Calculations on the gas-phase dissociative electron attachment e⁻ + MoFCl4 → MoFCl3⁻ + Cl with B2GP-PLYP-D3(BJ)//ωB97X-D3(BJ) (remark: not checked against measurements) yield a reaction threshold energy from thermochemistry at 0 K of -0.35 eV.
With DFT-LDA, we obtain for Y-substituted wurtzite GaN (16.7% cation-site substitution) ((0001)-oriented film at 0% biaxial strain, single Ga40Y8N48 special quasirandom structure) (remark: not checked against measurements) a stiffened longitudinal acoustic velocity along c of 7.07 km s⁻¹.
With ωB97X-D3(BJ), we obtain for gaseous Si(vinyl)Cl⁻ (doublet, anion of: chloro(vinyl)silicon) a Si–C distance (center to ligand) of 1.862 Å, a R_Si–Cl of 2.222 Å and a C-Si-Cl bond angle of 99 °.
Calculations on polar orthorhombic Hf0.5Zr0.5O2 whose cation sites are 3.12% La and 3.12% Sc, with 1.56% of the O sites vacant to compensate (zero pressure, one Hf15Zr15LaScO63 SQS) with HSE (remark: not checked against measurements) yield a BH of 204 GPa and an arithmetic mean of the Voigt and Reuss shear moduli of 105 GPa.
With HSE06 on r2SCAN geometries, we obtain for an In atom (bonded to 6 O; 3.85 Å from the defect) at interstitial H (charge -1; as a hydroxyl; nearest metals Zn at 2.4 Å, Ga at 2.5 Å, In at 2.7 Å, In at 2.7 Å and In at 2.7 Å) in amorphous mixed oxide of indium, gallium and zinc in the atomic proportions 2:1:3 (remark: such values missed their lab check, which had only other elements; a learned potential made the glass; metals trap two of the electrons, and in HSE06 such forms are almost never as stable as charge +1; includes a lasting rearrangement of the glass; the sign means little, as η is near 1) a QCC C_Q for In-115 of 194 MHz.
Calculations on the aqueous-phase reaction of HF with SiH2(OH)-Si(OH)3 (Si cluster model) that breaks the Si-Si bond (explicit solvation by 3 further H2O, 1 mol dm⁻³ etchant, by an associative mechanism) with LC-ωPBE-D3(BJ)/SMD//B3LYP-D4 (remark: this method missed its lab check) yield a G_rel of the reactant complex (RC) at 25 °C, with the infinitely separated reactants set to zero of 15.0 kJ mol⁻¹, a G_rel of the 1st TS (Si–F formation with 2-fold H transfer, 25 °C, separated reactants as reference) of 78.2 kJ mol⁻¹, a relative free energy ΔG of the adduct IM1 at 25 °C (separated reactants taken as zero) of 50.7 kJ mol⁻¹, a ΔG(separated reactants → TS2) for Si–Si bond cleavage at 25 °C of 107.5 kJ mol⁻¹, a second-intermediate free energy referenced to the free reactants (bond broken, entering group bonded to the centre, 25 °C) of 93.0 kJ mol⁻¹ and a product-complex free energy at 25 °C, referenced to the free reactants of -104.0 kJ mol⁻¹.
With PBEsol + Landauer transport, we obtain for S_Si substitution at the Σ11 (113)[1-10] STGB in CaF2-type CoSi2 (solute concentration per unit boundary area: 1.07 nm⁻²) (remark: the same calculation in r2SCAN missed its lab check on pure metals' clean boundaries; may not be converged) a solute contribution to the specific grain boundary resistance of 0.32 fΩ m², a resistance-area product of 2.19 fΩ m², an average electron reflection coefficient of 63.9 % and a Landauer G/A of 0.2923 ×10¹⁵ S/m².
Calculations on layered hexagonal GaN alloyed with La (16.7% of the cation sublattice), flat layers imposed (in-plane cell vectors of the wurtzite phase's (0001) plane scaled by -1% biaxial strain, one special quasi-random Ga40La8N48 cell) with r2SCAN+rVV10 yield a mean Bader net atomic charge on gallium of 1.61 e, a mean Bader net atomic charge on lanthanum of 1.87 e and a mean Bader net atomic charge on nitrogen of -1.66 e.
Calculations on the Sc–Hf pair (neutral atoms, isolated) (lowest-lying state found, measured from the free-atom dissociation limit) with scalar-relativistic PBE0 (remark: not checked against measurements; lacks spin-orbit coupling, which matters here) yield an interaction energy at a separation of 1 Å of 135.1 eV, an interaction energy at a separation of 1.1 Å of 85.54 eV, an interaction energy at a separation of 1.2 Å of 54.94 eV, an interaction energy at a separation of 1.3 Å of 35.12 eV, an interaction energy at a separation of 1.4 Å of 22.14 eV and an interaction energy at a separation of 1.5 Å of 13.59 eV.
With ωB97M-V/SMD//B3LYP-D4 with no outer waters, we obtain for the aqueous conversion of [MoO2(OH)(H2O)3]⁺ (distorted octahedral, singlet) to [MoO2(OH)(H2O)2]⁺ (trigonal bipyramidal, singlet) (mass-balanced with liquid-phase water) (remark: not checked against measurements) a standard Gibbs free energy change at 25 °C of 20.5 kJ mol⁻¹.
With GGA-PBEsol, we obtain for polar orthorhombic (Pca21) HfO2 with Mg on 3.12% of the cation sites and compensating vacancies on 1.56% of the O sites (biaxially strained (0%) (111) film, single Hf31MgO63 SQS, coherent polarization reversal through the tetragonal structure) (remark: not checked against measurements; the tetragonal structure is distorted) a polarization switching barrier of 62.5 meV per formula unit, a total energy change on polarization reversal with the dopant configuration frozen of 8.7 meV per formula unit and a Psp (half the switching charge along c) of 50.4 μC/cm².
Calculations on wurtzite GaN with Sc on 50% of the cation sites, with the dopants filling whole columns along c (stress-free, Ga24Sc24N48 cell) with GGA-PBEsol yield an a-axis lattice constant of 3.375 Å and a lattice parameter c of 5.121 Å.
Calculations on the (110) surface of CuAl2 (I4/mcm) (outer planes as cut: Al2/Al/Cu2/Al at depths of 0.0/1.4/2.1/2.9 Å, axes: 6.0 × 6.0 × 4.9 Å) with optB88-vdW//rev-vdW-DF2 (remark: not checked against measurements) yield a WF of 4.5 eV.
With DFT-LDA, we obtain for (La, Cl) co-doped rutile TiO2 with 1 La replacing Ti and 1 Cl replacing O in 8 formula units (stress-free Imm2 phase, lowest-energy configuration sampled, parent rutile axes ordered a ≤ b) (remark: not checked against measurements; undoped rutile TiO2 comes out much too soft; includes local shifts around the defects) a mean polar off-centring of titanium along the a axis of 0.101 Å, an average polar shift of Ti in the b direction of 0.101 Å and an average c-axis polar displacement of titanium atoms of 0.000 Å.
With r2SCAN+rVV10, we obtain for the reaction Al-O + H2O → Al-OH + H-O of one molecule with one Al-O bond in a-HfAl2O5 (one reaction site chosen for a low transition state: 1.71 Å bond, attacked Al 4-fold coordinated by O, leaving O linked to 2 Al and 1 Hf, making angles of 123° and 128° with the bond) (remark: this method missed its lab check on reaction energies; a learned potential made the glass; other bonds change too; the search is unsure in glasses with a metal; the attacked bond doesn't fully break) a reaction energy relative to the gas-phase molecule and the pristine glass (negative = exothermic) of -0.04 eV.
Calculations on wurtzite-structure Ga0.75Sc0.25N with 6.25% anion-site occupancy by oxygen and 2.08% charge-compensating metal-site vacancies (zero pressure, one Ga35Sc12N45O3 SQS) with r²SCAN (remark: not checked against measurements) yield an a-axis lattice constant of 3.274 Å and a lattice parameter c of 5.205 Å.
Calculations on a Ga atom (bonded to 4 O; 2.78 Å from the defect) at an O vacancy holding one H (charge +1; as H on metal; the missing O was bonded to 2 In and 1 Ga; nearest metals In at 2.1 Å, In at 2.1 Å, Ga at 2.8 Å, Zn at 3.7 Å and Ga at 3.9 Å) in amorphous mixed oxide of indium, gallium and zinc in the atomic proportions 2:1:1 with r²SCAN (remark: such values missed their lab check; a learned potential made the glass; includes a lasting rearrangement of the glass) yield a ⁷¹Ga quadrupolar coupling constant C_Q of -13.5 MHz and an asymmetry parameter η of the electric field gradient tensor of 0.59.
With B3LYP-D4/C-PCM, we obtain for the first intermediate in the aqueous cleavage of the Si-O bond of SiF3-OSiH3 (a cluster model of SiO2) by F⁻ (3 further explicit waters, etchant at 1 mol/L, associative path; at this point: adduct) a Si–O distance to the leaving group of 1.661 Å.
Calculations on the Σ9 (221)[1-10] symmetric tilt grain boundary in CsCl-type NiAl (pulled along its normal at 0 K with the lateral lattice held, 56-site bicrystal 4.0 Å across at its narrowest with boundaries 14 Å apart, 450 eV cutoff, strain counted from the clean bicrystal's length, tension positive) with r²SCAN (remark: a lower structure of the boundary may exist) yield a tensile stress at 18% strain of 22.2 GPa, a tensile stress at 19.5% strain of 22.4 GPa and a tensile stress at 20.25% strain of 22.6 GPa.
Calculations on BaAg (Pnma) (r2SCAN structure, axes b < c < a) with r2SCAN + spin-orbit coupling yield a Sharvin conductance per unit area through the (001) plane of 0.238 ×10¹⁵ S/m², a Sharvin conductance per unit area through the (100) plane of 0.228 ×10¹⁵ S/m², a Sharvin conductance per unit area through the (010) plane of 0.273 ×10¹⁵ S/m², a Sharvin conductance per unit area through the (110) plane of 0.274 ×10¹⁵ S/m², a Sharvin conductance per unit area through the (101) plane of 0.243 ×10¹⁵ S/m² and a Sharvin conductance per unit area through the (011) plane of 0.269 ×10¹⁵ S/m².
Calculations on an O atom (bonded to 1 In, 1 Ga and 1 Zn at 1.84 to 2.22 Å) in amorphous In-Ga-Zn oxide (In:Ga:Zn = 1:3:2) (defect-free, quenched sample 3) with HSE06 on r2SCAN geometries (remark: such values missed their lab check; a learned potential made the glass) yield a C_Q(¹⁷O) of 5.12 MHz.
Calculations on the reaction [C4H10O3Si]H* + MoO2Cl2 → [C4H10O3Si]MoO2Cl* + HCl at a full inhibitor layer of butyltrihydroxysilane (bound by Si(nBu)(OH)3 + OH* → SiC4H11O3* + H2O; 3.6 per nm²), less one molecule per cell, on amorphous Al2O3 with 7.2 OH/nm² (1.11 nm² supercell) with rev-vdW-DF2//r2SCAN+rVV10 (remark: not checked against measurements; one patch of a glass that a learned potential made; the reference layer relaxed to a lower form; the slab has a lower form) yield an energy of the adsorbed products relative to the separated reactants of -0.19 eV.
With HSE06 on r2SCAN+rVV10 geometries, we obtain for the noncentrosymmetric orthorhombic Pca2₁ polymorph of Hf0.5Zr0.5O2 ((001)-oriented film at -1% biaxial strain, single Hf16Zr16O64 special quasirandom structure) (remark: not checked against measurements) a calculated E_gap of 5.7 eV.
Calculations on the reaction Mo(NtBu)2(NMe2)2 → Mo(NtBu)(NMe2)2* + NtBu* (Mo(NtBu)2(NMe2)2 = bis(tert-butylimido)bis(dimethylamido)molybdenum) at a full inhibitor layer of 3-hexyne (bound by hexyne → C6H9* + ½ H2; 3.3 per nm²) on bare Mo(110) (1.54 nm² cell) with rev-vdW-DF2//r2SCAN+rVV10 (remark: not checked against measurements; from a constrained structure, not a true saddle; its electronic state is in doubt) yield an ETS relative to the separated reactants of 5.76 eV, an ETS − EIS, with the adsorbed state as initial state (IS) of 6.41 eV and a ΔETS = ETS(with inhibitor) − ETS(without inhibitor), best site on each surface of 9.97 eV.